First-principles data

AK13 run on CaF2 (space group Pnma), neutral F vacancy (4-fold site), 24-atom cell finished: cell spin magnetic moment = 0.999 μ_B, largest local magnetic moment (spin contribution) = 0.054 μ_B
rev-vdW-DF2 run on monoclinic K₂NaInP₂ (space group #15), Se on the P site, 1 in 8 (remark: doubtful: the moment doesn't fit the electron count, so bands are partly filled on this k-mesh) finished: cell spin magnetic moment = 0.555 μ_B, largest local magnetic moment (spin contribution) = 0.050 μ_B
TM run on Tl5Cl3Br2 (space group C2/m), O substituting for Cl (6-fold site), 11.1% O finished: cell spin magnetic moment = 1 μ_B, largest local magnetic moment (spin contribution) = 0.526 μ_B
rVV10 run on rhombohedral LaF₂I (space group #166), neutral missing F atom (6-fold site), 32-atom cell finished: cell spin magnetic moment = 1 μ_B, largest local magnetic moment (spin contribution) = 0.107 μ_B
SCAN+rVV10 run on enargite-type Cu₃PS₄, Cr on the Cu site (site 1 of 2), 16.7% Cr finished: cell spin magnetic moment = 5 μ_B, largest local magnetic moment (spin contribution) = 4.125 μ_B
DFT (PBEsol) run on rhombohedral Li₄ZnN₂ (space group #166), neutral antisite Li on the Zn sublattice, 28-atom cell (remark: doubtful) finished: cell spin magnetic moment = 0.436 μ_B, largest local magnetic moment (spin contribution) = 0.069 μ_B
DFT (PBEsol) run on Cu₂SnBr₆, neutral missing Br atom in a sheet, 36-atom cell (remark: doubtful) finished: cell spin magnetic moment = 0.500 μ_B, largest local magnetic moment (spin contribution) = 0.084 μ_B
DFT (r2SCAN) run on Mg3MnN3 (space group P3), neutral Mn-on-Mg antisite, 42-atom cell finished: cell spin magnetic moment = 5 μ_B, largest local magnetic moment (spin contribution) = 3.915 μ_B
LDA+U run on monoclinic Cd₃Zn₄O₇ (space group #8), Ni on the Zn site (site 4 of 4), 1 in 8 finished: cell spin magnetic moment = 2.056 μ_B, largest local magnetic moment (spin contribution) = 1.707 μ_B
DFT (PBEsol) run on Fe6CoPt (space group Pmmm), Al substituting for Co, 1 in 4 (remark: doubtful) finished: cell spin magnetic moment = 69.34 μ_B
DFT (PBEsol) run on orthorhombic Tl₂Au₄S₃ (space group #59), neutral antisite S on the Au sublattice (site 1 of 2), 36-atom cell finished: cell spin magnetic moment = 0.949 μ_B, largest local magnetic moment (spin contribution) = 0.204 μ_B
DFT (r2SCAN) run on monoclinic NiB₂O₄ (space group #15), Br on the O site (site 1 of 2), 12.5% Br (remark: not the ground state) finished: cell spin magnetic moment = 3 μ_B, largest local magnetic moment (spin contribution) = 1.408 μ_B